Computed values

the (01-12) CaTi2N3 surface (P-3m1) (slab: large) was studied in r²SCAN, where its CO adsorption energy using the regularized-restored SCAN (r²SCAN) functional equals -1.19 eV.

the (120) Pd7Se4 surface (P2_12_12) (slab: large) was studied in r²SCAN, where its CO adsorption energy using the regularized-restored SCAN (r²SCAN) functional equals -1.347 eV.

the (001) GdRu2Si2 surface (I4/mmm) was studied in r²SCAN, where its CO adsorption energy using the regularized-restored SCAN (r²SCAN) functional equals -1.097 eV.

Within r²SCAN, the (11-2) Co7Pt3 surface (C2/m) is found to have a CO adsorption energy using the regularized-restored SCAN (r²SCAN) functional of -1.628 eV.